DFT results

We ran r2SCAN+U on In3VO6 (Ia-3) and found that its computed smallest valence-to-conduction band separation at the same k-point is 1.23 eV.